Calculated properties

1T-TiSe2 in P-3m1, sheet, 1 layer by PBE+D3(BJ) → work function 5.29 eV
TaGe2 in P6222, (0001) surface, 6.7 Å film by GGA-PBE → work function 4.28 eV
Ag1 Cu1 Sn1(001) surface in #139, 18.9 Å thin film by GGA-PBEsol → work function 4.48 eV
Cu1 O2 Sn1 in #99, free-standing 2D crystal, layer number N = 1 by LDA+U (remark: doubtful) → work function 5.20 eV